Calculated properties

| crystal | symmetry | functional | remark | mixing enthalpy with respect to P4/mmm HfPdCu and P4/mmm HfAgCu [meV/atom] |
|---|---|---|---|---|
| tetragonal Hf₂AgPdCu₂ | No. 139 | optB86b-vdW | doubtful: it includes the strain energy of another functional's geometry | -19.18 |
| Hf4Ag3PdCu4 | I4mm | optB86b-vdW | doubtful: it includes the strain energy of another functional's geometry | -6.851 |
| Hf4AgPd3Cu4 | I4mm | optB86b-vdW | doubtful: it includes the strain energy of another functional's geometry | -14.19 |